formula, space group, case, lab value, theory, remark, result
KTaO3, C2/c, -, KTaO3 (perovskite): band gap = 3.5 eV (indirect), r2SCANh, -, calculated largest eigenvalue gap in the neighborhood of the Fermi level 4.735 eV; calculated occupied-unoccupied gap 4.735 eV
(101̄0) Sc₃Cu₃SiGe₂ surface, P6̄2m, 11.1 Å film, -, DFT-r2SCAN, -, E_surf 1.76 J/m^2
Zn₃Cd₃SnGe₅As₁₂, P1, -, -, DFT-PBEsol, -, energy relative to the composition-weighted average of ZnCdGe₂As₄ and ZnCdSn₂As₄ in their P1 forms 2.211 meV per atom
(001) Cu₂Al surface, I4₁/amd, 22.2 Å film, -, DFT-PBEsol, -, calculated VBM–CBM gap 0.00 eV
Al₂O₃, C2/c, -, "Al2O3 (sapphire, R-3c): band gap = 9.0 eV (300 K)", sX-LDA, -, calculated lowest direct bandgap 6.219 eV
BaPdGeSi₂, I4mm, -, -, DFT-HSE06, -, calculated VBM–CBM gap 0.00 eV
SrPbZr₃O₈, Cm, -, -, DFT-HSE06, -, calculated VBM–CBM gap 4.79 eV
Ti₂GaN, P6₃/mmc, "Sn(Ti) center, 1 in 16", -, DFT-r2SCAN, -, substitutional energy 4.67 eV
(100) SrNi₂Si surface, Pmmn, 4.0 Å film, -, r2SCAN+rVV10, -, vacuum work function 3.38 eV
(101̄1) TiCo₆Sn₆ surface, P6/mmm, 12.0 Å film, -, DFT-r2SCAN, -, net magnetic moment μ 0.78 μB/atom
SnPt₃S₄Se₄, P3m1, -, -, M05-2X, doubtful, calculated largest eigenvalue gap in the neighborhood of the Fermi level 2.586 eV; calculated occupied-unoccupied gap 2.586 eV
(001) Mo₅Al₃ surface, I4/mcm, 11.1 Å film, -, vdW-DF3-opt2, doubtful: it includes the strain energy of another functional's geometry, E_surf 2.56 J/m^2
(100) PbSnSe₂ surface, P4/nmm, 4.4 Å film, -, DFT-HSE06, -, E_vac − E_CBM 3.21 eV
Sc3AlN2, P63/mmc, -, -, DFT-r2SCAN, -, a-axis lattice constant 3.197 Å; c lattice constant 19.69 Å
Fe₄NiAl₅, P4/mmm, -, -, PBEsol+DMFT, -, largest lasting magnetic moment of any d shell in the paramagnetic regime 0.646 μB; largest instantaneous d-shell moment m_inst 1.750 μB
Ag2SnSe2Te, Cmc21, "(010) surface, 11.3 Å film", -, DFT-r2SCAN, -, E_surf 0.21 J/m^2